Simulation summary

Y3WB7 [Cmcm], B 1s core-level photoemission, reference: ZrB2, in space group 191
functional: r²SCAN
BE relative to EF: 187.25 eV
chemical shift of the core level: -0.65 eV
initial-state contribution to the binding energy shift: -0.48 eV
core-level shift due to final-state effects: -0.17 eV

Sr2MoO4 [Immm], Mo 3d5/2 core-level photoemission
functional: r2SCAN+U
BE relative to EF: 228.98 eV